Calculated properties

Crystal  Symmetry  Case  Method  Remark  Result
adjacent substitutional rhenium (on the molybdenum site) and oxygen (on the tellurium site) in free-standing monolayer 2H-MoTe<sub>2</sub>  -  -  rev-vdW-DF2  not checked against measurements  E<sub>b</sub> (positive = bound) for neutral defects -0.08 eV
fluorinated (001) surface of monoclinic HfO<sub>2</sub> with a bridging F coverage of 7.6 nm⁻²  -  intact adsorbed TiCl4, areal coverage of 0.95 per square nanometer  r2SCAN on r2SCAN+rVV10 geometries  one of several forms of this termination; the surface is metastable, as it has a lower form  change in vacuum level on adsorption (after minus before) 0.34 eV
Si0.5Ge0.5(100)-(2×1), with one H on each dimer atom, after adsorbing 6.5 O per nm²  -  1.23 nm² cell  r2SCAN+rVV10  a rebuilt layer, which a real surface needn't reach; one random arrangement of the alloy  mean net Bader charge before modification, lifted surface Si atoms bonded to 1 added O atoms 0.85 e; mean Bader charge of lifted surface Si bonded to 1 O from the added atoms, after modification 2.40 e
otherwise hydrogen-terminated Si(001) 2x1 surface  -  reaction SbCl3(g) → SbCl2* + Cl* (dissociative adsorption) at neighbouring atoms of two dimers in one row (bare Si and bare Si), 2.36 nm² surface cell  rev-vdW-DF2//r2SCAN+rVV10  not checked against measurements  E<sub>rxn</sub> (product vs. separated reactants) -2.94 eV
gaseous SnMe(NH2)  -  name: amido(methyl)tin  binary-encounter-Bethe (BEB) theory on G0W0 levels//ωB97X-D3(BJ)  not checked against measurements  k<sub>ion</sub> (Maxwellian electrons, k<sub>BT</sub> = 2 eV) 6.8e-16 m³/s; k<sub>ion</sub> (Maxwellian electrons, k<sub>BT</sub> = 3 eV) 4.2e-15 m³/s; k<sub>ion</sub> (Maxwellian electrons, k<sub>BT</sub> = 5 eV) 2.2e-14 m³/s; k<sub>ion</sub> (Maxwellian electrons, k<sub>BT</sub> = 10 eV) 9.3e-14 m³/s
Si–H bond cleavage in the silicon cluster model SiH(SiH<sub>3</sub>)F-H by HF<sub>2</sub>⁻ in aqueous solution  -  associative pathway, 3 additional explicit waters, etchant concentration 1 mol/L  r2SCAN-D4/SMD//B3LYP-D4  this method missed its lab check; no saddle was found, so a constrained structure stands in for it  Gibbs free energy of the first transition state (Si-F bond formation) relative to the separated reactants at 25 °C 29.5 kJ mol⁻¹
unsaturated bond on a Si atom bonded to three O atoms, close to the interface of SiO<sub>2</sub> on Si<sub>0.75</sub>Ge<sub>0.25</sub>(001) strained to match Si  -  3.6 Å into the amorphous SiO2 from interface 2, total charge +1, reaction: Si-H → bare Si + H on a nearby anion  r2SCAN meta-GGA  one path at one site in one model; a carrier stays in the bands, so the reacting atoms have another charge; only H's modes are counted; the same calculation in HSE06 missed its lab check  ZPE correction to the forward barrier (H) -0.080 eV; forward-barrier shift from zero-point motion with deuterium -0.057 eV; change in reverse barrier height due to zero-point energy, H case -0.144 eV; zero-point shift of the backward barrier, ²H -0.102 eV; ΔE<sub>ZPE</sub> (reaction, H) 0.064 eV; change in reaction energy due to zero-point energy, deuterated 0.045 eV
a shorted capacitor of polar (Pca21) Hf0.5Zr0.5O2 (111) between Ru(0001) electrodes  -  6 cation planes thick, ordered alloy, hcp Ru strained to fit the film, abrupt single-domain model, polarization counted from cubic fluorite, with Mo in place of all the outermost cations and 1 O added for each outermost cation at its top interface, polarized away from the top interface, at the interface that the polarization points toward  r2SCAN+rVV10  not checked against measurements  height of the first electrode layer above the film's outermost cations 2.84 angstrom; rumpling of the electrode's first atomic plane 0.15 angstrom; Bader charge summed over the near half of the electrode, per interface area -0.53 e/nm²; mean Bader charge q<sub>Bader</sub> of the film's outermost O -1.27 e; Δz<sub>max</sub> of the film's O beyond its outermost cations 0.82 angstrom
zinc-blende CdTe  F-43m  interstitial Cu, in the lowest form on its migration path  GGA-PBEsol  a rival form or path lies close; not checked against measurements  algebraically smallest eigenvalue of P<sub>ij</sub>, the elastic dipole tensor, in the +1 charge state with E<sub>F</sub> at the valence-band edge (positive if the crystal expands) 2.4 eV; elastic dipole tensor, middle principal component, q = +1, E<sub>F</sub> at VBM, positive if the defect expands the lattice 2.4 eV; elastic dipole tensor, max. principal value (q = +1, E<sub>F</sub> at VBM, > 0 for expansion) 4.8 eV
dissociation of adsorbed RuCl2(CO)3 into adsorbed RuCl(CO)3 and Cl on H-precovered Ru(0001) (9.8 H atoms per nm²)  -  surface cell area 1.02 nm²  RPBE//rev-vdW-DF2  -  activation energy from the adsorbed reactant 0.06 eV; E<sub>TS</sub> relative to the gas-phase reactant -1.42 eV; coverage-induced shift of the transition-state energy from its clean-surface value, both relative to the gas phase 1.27 eV
KTaO<sub>3</sub> perovskite  -  (111) film, in-plane biaxial strain of +2%, s.g. Cm, pseudocubic lattice vectors a ≤ b ≤ c, one domain, T = 0 K, at fixed strain  GGA-PBEsol  the same calculation in r2SCAN+rVV10 missed its lab check; functionals disagree over twofold along one direction; functionals disagree on how polar it is; the cell is polar, so this may be a frozen ferroelectric's response; the soft mode is very sensitive to the pseudopotentials  mean static relative permittivity 154; out-of-plane ε(0) 122; zero-frequency relative permittivity along a 187; static permittivity ε<sub>b</sub> 187; total (ionic + electronic) dielectric constant in the c direction 89.2
H interstitial in low-density amorphous InGaZnO<sub>4</sub> (5.53 g/cm³)  -  realization no. 6 of the 168-atom cell  HSE06 (relaxed in HSE06) + transition-state theory with r2SCAN prefactors  a learned potential made the glass; the activation energy is too high, to judge by measurements  trap-limited defect diffusivity at 100 °C as log10(D in cm²/s), E<sub>F</sub> at the CBM, trapping in charge state -1 -19.4; trap-limited defect diffusivity at 200 °C as log10(D in cm²/s), E<sub>F</sub> at the CBM, trapping in charge state -1 -15.9; trap-limited defect diffusivity at 400 °C as log10(D in cm²/s), E<sub>F</sub> at the CBM, trapping in charge state -1 -12.0
the reaction Ru(C6H6)(chd)* → Ru(chd)* + C6H6* on Al-terminated RuAl(100) precovered with 1.9 CH3CH(CH2)CH3 per nm²  -  1.61 nm² cell, chd: 1,3-cyclohexadiene  harmonic transition-state theory on RPBE//rev-vdW-DF2  only an estimate, as no saddle converged; may be too fast, as any rise to the separated fragments isn't counted  log10 of the reactive uptake coefficient at 300 °C, excluding site blocking by the layer -24.2
amorphous In-Zn oxide (In:Zn = 2:1)  -  Zn atom (bonded to 4 O; 3.71 Å from the defect) at an O vacancy (charge +2; the missing O was bonded to 3 In and 1 Zn; nearest metals In at 2.3 Å, Zn at 2.4 Å, In at 2.7 Å, In at 2.8 Å and In at 3.0 Å)  LAK on r2SCAN geometries  such values missed their lab check; a learned potential made the glass; includes a lasting rearrangement of the glass  ⁶⁷Zn quadrupolar coupling constant C_Q 21.1 MHz
A-type lanthanum oxide  -  Al-for-La substitution complexed with an O-site vacancy (Al<sub>La</sub>–V<sub>O</sub>), charge -1, spin 1/2, on the O site with 4 La at a mean 2.39 Å, about Cs symmetry, nucleus: La with 7 O at 2.33 to 2.73 Å, 3.85 Å from the atom with the most spin, mean of 2 alike  HSE06 hybrid DFT  hardly checked against measurements for such a metal; the orbital term is left out, and may be large; the isotropic part lacks core polarization  ¹³⁹La isotropic hyperfine coupling constant 15.9 MHz; axial component T of the ¹³⁹La A-tensor (A∥ = a<sub>iso</sub> + 2T) -0.37 MHz
bare (100)-oriented MgO surface  -  ordered monolayer of the phosphonic acid C8H19O3P (R-PO(OH)2 → RPO3H* + H*, R = octyl, H* on a surface anion), 2-molecule cell, 3.25 molecules/nm²  rev-vdW-DF2  this kind of calculation missed its lab check; such tilts were far too large  average tail tilt angle from the surface normal 55.5 deg